Computed values

Calculations on Fe2Al (I41/amd) with r2SCAN meta-GGA yield a volume of 12 Å³ per atom. With HSE06 hybrid DFT, we obtain for a neutral Ga monovacancy (VGa) (site 1 of 3) in InGa$_{3}$Al$_{3}$Sb$_{7}$ (Imm2) (simulation box of 28 atoms) a theoretical electronic gap between occupied and empty levels of 0.000 eV. With BEEF-vdW, we obtain for Te substituting for As (next to 3 Ga and 1 In) in InGa3As3Sb (Pm) (1 in 12) a theoretical electronic gap between occupied and empty levels of 0.000 eV. With N12, we obtain for CsLiHgSe$_{2}$ (I-4m2) a volume of 29 Å³ per atom. With HSE06+D3, we obtain for a sheet of Ga2TeS (P-3m1) (2 layers) an EA of 4.2 eV. Calculations on a neutral Se monovacancy (VSe) (next to 3 Cu and 1 Mn) in Cu$_{6}$MnWSe$_{8}$ (P-4m2) (simulation box of 32 atoms) with HSE06 hybrid DFT yield a theoretical largest energy gap near the Fermi level of 0.326 eV, a theoretical electronic gap between occupied and empty levels of 0.266 eV, a total spin magnetic moment of the cell of 8 μ_B and a maximum atom-resolved spin moment of 4.343 μ_B. With r2SCAN meta-GGA, we obtain for a neutral Ag monovacancy (VAg) in chalcopyrite silver aluminum sulfide (simulation box of 40 atoms) a theoretical largest energy gap near the Fermi level of 2.655 eV and a theoretical electronic gap between occupied and empty levels of 0.000 eV. In the lab, undoped AgAlS2 (chalcopyrite, I-42d) shows a band gap of 3.13 eV. Calculations on Ti$_{2}$Co$_{2}$Pd (P4/mbm) with HSE12s yield an electronic density of states near the Fermi level (within about 0.2 eV) of 0.711 states/eV per atom. Calculations on an ultrathin sheet of TlAsS$_{2}$ (P-1) (1 layer thick) with HSE06 hybrid DFT yield an EA of 3.3 eV. Calculations on a (101)-oriented surface of Mg$_{5}$Y (P4/mmm) (16.7 Å thin film) with HISS yield a theoretical electronic band gap of 0.0 eV. Calculations on Ru2Co3Al5 (P4/mmm) with HSEsol yield an electronic density of states near the Fermi level (within about 0.2 eV) of 0.249 states/eV per atom. With r2SCAN meta-GGA, we obtain for the (10-10) surface of MgY2Rh3 (P-3m1) (4.0 Å film) a surface energy σ of 1.6 J/m2. With rSCAN, we obtain for a neutral As vacancy in MgNi4As2 (P42/mnm) (28-atom cell, from the pure elements) (remark: doubtful: it includes the strain energy of another functional's geometry) an E$_{f}$ of 1.9 eV. Calculations on a (110)-oriented surface of CaLa$_{2}$Zn (P4mm) (5.2 Å thin film) with rev-vdW-DF2 (remark: doubtful: it includes the strain energy of another functional's geometry) yield a surface energy σ of 0.8 J/m2. Calculations on an Au-on-Cu substitution (AuCu) in CaCu$_{3}$Ir$_{4}$O$_{12}$ (Im-3) (1/6 substitution) with r2SCAN+rVV10 (remark: doubtful: it includes the strain energy of another functional's geometry) yield an energy of substitution of 1.6 eV. With DFT (PBEsol), we obtain for Rb2TaCl6 (Fm-3m) a volume of 27 Å³ per atom.